Q: What does HSE06 on r2SCAN+rVV10 geometries give for bismuth-doped o-HfO2 (Pbcn), dopant content 12.5% of cation sites, compensating oxygen-vacancy content 3.12% of oxygen sites (unstressed, disorder represented by a single Hf28Bi4O62 quasirandom cell) (remark: not checked against measurements)?
A: The energy of the highest filled state with respect to the polar Pca2_1 phase's, with the anions as the alignment reference is -0.13 eV and the CBM position referenced to the CBM of the polar Pca21 phase, using anion alignment is 0.14 eV.

Task: estimate the HSE06 on r2SCAN+rVV10 geometries result for Hf0.5Zr0.5O2:Mg (9.38 cat%) in the monoclinic P21/c phase with compensating V_O on 4.69% of sites (unstressed, disorder represented by a single Zr15Hf14Mg3O61 quasirandom cell) (remark: not checked against measurements).
Answer: energy of the highest filled state with respect to the polar Pca2_1 phase's, with the anions as the alignment reference -0.16 eV and CBM position referenced to the CBM of the polar Pca21 phase, using anion alignment -0.12 eV

Task: estimate the HSE06 on r2SCAN+rVV10 geometries result for Sb-substituted Pbca HfO2 (antipolar orthorhombic), Sb/(all cations) = 18.8%, compensating O vacancy site fraction = 4.69% (unstressed, disorder represented by a single Hf26Sb6O61 quasirandom cell) (remark: not checked against measurements; a more distorted form of the stress-free antipolar phase is lower).
Answer: energy of the highest filled state with respect to the polar Pca2_1 phase's, with the anions as the alignment reference 0.27 eV and CBM position referenced to the CBM of the polar Pca21 phase, using anion alignment -0.19 eV

Task: estimate the HSE06 on r2SCAN+rVV10 geometries result for Ta/N co-doped HfO2 (antipolar o-phase, Pbca, 6.25% Ta on cation sites, 3.12% N on anion sites) (unstressed, disorder represented by a single Hf30Ta2O62N2 quasirandom cell) (remark: not checked against measurements).
Answer: energy of the highest filled state with respect to the polar Pca2_1 phase's, with the anions as the alignment reference -0.12 eV and CBM position referenced to the CBM of the polar Pca21 phase, using anion alignment -0.10 eV

Task: estimate the HSE06 on r2SCAN+rVV10 geometries result for aluminum and titanium co-doped monoclinic ZrO2 (P21/c) on 12.5% and 6.25% of cation sites respectively, with 3.12% of O sites vacant for charge compensation (unstressed, disorder represented by a single Zr26Al4Ti2O62 quasirandom cell) (remark: not checked against measurements).
Answer: energy of the highest filled state with respect to the polar Pca2_1 phase's, with the anions as the alignment reference 0.05 eV and CBM position referenced to the CBM of the polar Pca21 phase, using anion alignment 0.20 eV

Task: estimate the HSE06 on r2SCAN+rVV10 geometries result for monoclinic (P21/c) ZrO2 with La on 12.5% of the cation sites and compensating vacancies on 3.12% of the O sites, with the dopants clustered on neighbouring sites (Zr28La4O62 supercell, zero stress) (remark: not checked against measurements; the polar phase is strongly distorted; a more distorted form of the stress-free monoclinic phase is lower).
Answer: energy of the highest filled state with respect to the polar Pca2_1 phase's, with the anions as the alignment reference 0.05 eV and CBM position referenced to the CBM of the polar Pca21 phase, using anion alignment 0.27 eV

Task: estimate the HSE06 on r2SCAN+rVV10 geometries result for antipolar Pbca HfO2 with a cation-site Sn fraction of 3.12% and an uncompensated O-site vacancy fraction of 3.12% (unstressed, disorder represented by a single Hf31SnO62 quasirandom cell) (remark: not checked against measurements).
Answer: energy of the highest filled state with respect to the polar Pca2_1 phase's, with the anions as the alignment reference 0.05 eV and CBM position referenced to the CBM of the polar Pca21 phase, using anion alignment -0.01 eV

Task: estimate the HSE06 on r2SCAN+rVV10 geometries result for HfO2:Gd,F (Pbcn, Gd cation fraction 3.12%, F anion fraction 1.56%) (unstressed, disorder represented by a single Hf31GdO63F quasirandom cell) (remark: not checked against measurements; 4f levels left out).
Answer: energy of the highest filled state with respect to the polar Pca2_1 phase's, with the anions as the alignment reference -0.38 eV and CBM position referenced to the CBM of the polar Pca21 phase, using anion alignment 0.08 eV

Q: What does HSE06 on r2SCAN+rVV10 geometries give for antipolar Pbca ZrO2 with a cation-site Si fraction of 3.12% and an uncompensated O-site vacancy fraction of 1.56% (unstressed, disorder represented by a single Zr31SiO63 quasirandom cell) (remark: not checked against measurements)?
A: The energy of the highest filled state with respect to the polar Pca2_1 phase's, with the anions as the alignment reference is -1.13 eV and the CBM position referenced to the CBM of the polar Pca21 phase, using anion alignment is -0.25 eV.

Q: What does HSE06 on r2SCAN+rVV10 geometries give for monoclinic (P21/c) ZrO2:Si, 6.25% cation substitution, dopants in successive adjacent cation planes perpendicular to the polar phase's c direction (Zr30Si2O64 supercell, zero stress) (remark: not checked against measurements; the monoclinic phase is strongly distorted)?
A: The energy of the highest filled state with respect to the polar Pca2_1 phase's, with the anions as the alignment reference is -0.26 eV and the CBM position referenced to the CBM of the polar Pca21 phase, using anion alignment is -0.08 eV.

Q: What does HSE06 on r2SCAN+rVV10 geometries give for HfO2:Al,F (Pbcn, Al cation fraction 12.5%, F anion fraction 6.25%) (unstressed, disorder represented by a single Hf28Al4O60F4 quasirandom cell) (remark: not checked against measurements; a more distorted form of the stress-free polar phase is lower)?
A: The energy of the highest filled state with respect to the polar Pca2_1 phase's, with the anions as the alignment reference is -0.26 eV and the CBM position referenced to the CBM of the polar Pca21 phase, using anion alignment is 0.05 eV.

Q: What does HSE06 on r2SCAN+rVV10 geometries give for non-polar orthorhombic (Pbcn) HfO2 with Zr on 25% of the cation sites, with the dopants filling adjacent cation planes in turn, normal to the polar phase's a axis (Hf24Zr8O64 supercell, zero stress) (remark: not checked against measurements)?
A: The energy of the highest filled state with respect to the polar Pca2_1 phase's, with the anions as the alignment reference is -0.41 eV and the CBM position referenced to the CBM of the polar Pca21 phase, using anion alignment is 0.04 eV.

Q: What does HSE06 on r2SCAN+rVV10 geometries give for antipolar orthorhombic (Pbca) Hf0.5Zr0.5O2 with Ce on 12.5% of the cation sites (stress-free, one quasi-random Hf14Zr14Ce4O64 cell) (remark: not checked against measurements)?
A: The energy of the highest filled state with respect to the polar Pca2_1 phase's, with the anions as the alignment reference is -0.11 eV and the CBM position referenced to the CBM of the polar Pca21 phase, using anion alignment is 0.01 eV.

Q: What does HSE06 on r2SCAN+rVV10 geometries give for m-phase HfO2 (P21/c) with a carbon content of 6.25% of all cations (unstressed, disorder represented by a single Hf30C2O64 quasirandom cell) (remark: not checked against measurements)?
A: The energy of the highest filled state with respect to the polar Pca2_1 phase's, with the anions as the alignment reference is -0.05 eV and the CBM position referenced to the CBM of the polar Pca21 phase, using anion alignment is 0.08 eV.

Q: What does HSE06 on r2SCAN+rVV10 geometries give for antipolar Pbca ZrO2 co-doped with 6.25% Y and 3.12% Ce on the cation sublattice and charge-compensated by 1.56% vacancies on the O sublattice (unstressed, disorder represented by a single Zr29Y2CeO63 quasirandom cell) (remark: not checked against measurements)?
A: The energy of the highest filled state with respect to the polar Pca2_1 phase's, with the anions as the alignment reference is -0.10 eV and the CBM position referenced to the CBM of the polar Pca21 phase, using anion alignment is 0.23 eV.

Q: What does HSE06 on r2SCAN+rVV10 geometries give for antipolar Pbca HfO2 co-doped with 3.12% La and 3.12% Gd on the cation sublattice and charge-compensated by 1.56% vacancies on the O sublattice (unstressed, disorder represented by a single Hf30LaGdO63 quasirandom cell) (remark: not checked against measurements; 4f levels left out)?
A: The energy of the highest filled state with respect to the polar Pca2_1 phase's, with the anions as the alignment reference is -0.08 eV and the CBM position referenced to the CBM of the polar Pca21 phase, using anion alignment is 0.14 eV.